Calculated properties

r2SCAN+rVV10 gives single Li atom on suspended single-layer 1T-TiS2 with one V_S in the top face (landing site when arriving from above) (remark: this method missed its lab check) an out-of-plane position relative to the sheet center plane of 2.79 angstrom.
r2SCAN+rVV10 gives one silver atom on free-standing monolayer 1H-MoSe2 with a vacancy of one molybdenum and three of its selenium neighbours (cut from the upper face) (adatom site after deposition from below) (remark: this method missed its lab check) an out-of-plane position relative to the sheet center plane of -2.02 angstrom.